The O–N complex (O_C–N_C) in 4H-silicon carbide (hexagonal–hexagonal C site pair, spin magnetic moment 1 μB at charge +2 and 0 μB at charge +1, in a higher-lying local minimum at charge +1) was studied in HSE06 (remark: the pair isn't bound at some charges; other motions may carry the capture; such barriers missed their lab check, and real ones can be far lower), where its non-radiative electron-capture barrier by Marcus theory, starting from charge state +2 equals 0.07 eV.
The Pt–Al complex (Pt_Si–Al_Si) in diamond cubic silicon (Fd3̄m) (M_tot = 0 μ_B at q = +1, M_tot = 1 μ_B at q = 0) was studied in HSE06 (remark: such barriers missed their lab check, and real ones can be far lower), where its non-radiative electron-capture barrier by Marcus theory, starting from charge state +1 equals 0.77 eV, its classical hole capture barrier at charge 0 from the configuration coordinate diagram equals 0.12 eV and its Eb (Marcus), hole capture, q = 0 equals 0.07 eV.
A N interstitial (Nᵢ) in wurtzite aluminum nitride (M_tot = 2 μ_B at q = +1, M_tot = 1 μ_B at q = 0) was studied in HSE06 (remark: such barriers missed their lab check, and real ones can be far lower), where its non-radiative electron-capture barrier by Marcus theory, starting from charge state +1 equals 0.88 eV, its classical hole capture barrier at charge 0 from the configuration coordinate diagram equals 0.22 eV and its Eb (Marcus), hole capture, q = 0 equals 0.18 eV.
Within HISS, interstitial Fe in zinc-blende GaAs (F-43m) (net spin 4 μB at charge +2 and 3 μB at charge +1, in a metastable form at charge +1) (remark: such barriers missed their lab check, and real ones can be far lower) is found to have a non-radiative electron-capture barrier by Marcus theory, starting from charge state +2 of 2.07 eV and an Eb (Marcus), hole capture, q = +1 of 0.11 eV.
The S–B complex (S_Ge–B_Ge) in diamond-cubic germanium (Fd3̄m) (M_tot = 0 μ_B at q = +1, M_tot = 1 μ_B at q = 0) was studied in HISS (remark: other motions may carry the capture; the carrier moves to other atoms on the way, and a lower barrier may exist; such barriers missed their lab check, and real ones can be far lower), where its non-radiative electron-capture barrier by Marcus theory, starting from charge state +1 equals 0.07 eV.
Fe on Ti's site in anatase TiO2 (I41/amd) (net spin 3 μB at charge +1 and 4 μB at charge 0) was studied in r2SCAN (remark: the same atoms are lower as another defect; the host also self-traps holes; such barriers missed their lab check, and real ones can be far lower), where its Eb (Marcus), hole capture, q = 0 equals 0.00 eV.
The N–Ge complex (Nᵢ–Ge_Ga) in wurtzite gallium nitride (P6₃mc) (M_tot = 2 μ_B at q = +2, M_tot = 1 μ_B at q = +1) was studied in r2SCAN (remark: the pair isn't bound at some charges; the carrier changes its orbital on the way; such barriers missed their lab check, and real ones can be far lower), where its non-radiative electron-capture barrier by Marcus theory, starting from charge state +2 equals 0.30 eV, its classical hole capture barrier at charge +1 from the configuration coordinate diagram equals 0.00 eV and its Eb (Marcus), hole capture, q = +1 equals 0.00 eV.
Cd-site Cr (Cr_Cd) in zinc-blende cadmium telluride (F4̄3m) (M_tot = 3 μ_B at q = +1, M_tot = 4 μ_B at q = 0) was studied in r2SCAN (remark: such barriers missed their lab check, and real ones can be far lower), where its non-radiative electron-capture barrier by Marcus theory, starting from charge state +1 equals 0.98 eV and its Eb (Marcus), hole capture, q = 0 equals 0.00 eV.
The H–Sn complex (Hᵢ–Sn_Si) in α-quartz silica (P3₂21) (M_tot = 0 μ_B at q = +1, M_tot = 1 μ_B at q = 0) was studied in DD-r2SCAN (remark: other motions may carry the capture; one vibration describes it poorly; such barriers missed their lab check, and real ones can be far lower), where its non-radiative electron-capture barrier by Marcus theory, starting from charge state +1 equals 0.58 eV.
La-site Bi (Bi_La) in hexagonal lanthanum oxide (M_tot = 0 μ_B at q = +2, M_tot = 1 μ_B at q = +1) was studied in r2SCAN (remark: one charge is never the lowest (negative U); one vibration describes it poorly; from an extrapolated curve; such barriers missed their lab check, and real ones can be far lower), where its non-radiative electron-capture barrier by Marcus theory, starting from charge state +2 equals 0.56 eV.
The vacancy–Y complex (V_O–Y_Hf) in monoclinic hafnium oxide (P2₁/c) (on O bonded to 3 Hf at 2.08 Å on average, magnetization 0 μB per cell at charge -1 and 1 μB per cell at charge -2) was studied in r2SCAN (remark: the pair isn't bound at some charges; one charge would lose its carrier to a band; from an extrapolated curve; such barriers missed their lab check, and real ones can be far lower), where its non-radiative electron-capture barrier by Marcus theory, starting from charge state -1 equals 0.25 eV.